W₃MoGeSi₇ (Imm2) (-1.2% (001) biaxial strain) was studied in GGA-PBEsol, where its near-Fermi-level density of states (DOS, window half-width ≈ 0.4 eV) equals 0.145 states/eV per atom, its E(ε) − E(0) equals 6.616 meV/atom and its mean in-plane stress (negative in compression) equals -6.437 GPa.
Within PW91, a two-dimensional (2D) nanosheet of MoS₂ (-0.8% in-plane uniaxial strain perpendicular to the shortest lattice vector) is found to have a computed E_gap of 1.71 eV.
Within GGA-PBE, NbAlN2 (P-3m1) (-2.4% biaxial strain in the (0001) plane) (remark: doubtful) is found to have a mean magnitude of the group velocity on the Fermi surface of 4.503 10⁵ m/s.
Within HSEsol, Y₃Sc₂In₃N₈ (Cm) is found to have a computed Eg^dir of 2.212 eV.